Calculated properties

Ag1 Sc2 Zr2 (I4/mmm) by SevenNet-0 (machine-learned potential) => stiffness matrix element C44 15.76 GPa, Voigt-Reuss-Hill Poisson ratio ν_VRH 0.402, polycrystalline longitudinal elastic wave velocity vl 4.053 km s⁻¹, polycrystalline transverse sound velocity 1.641 km s⁻¹, Debye temperature derived from elastic moduli 195.7 K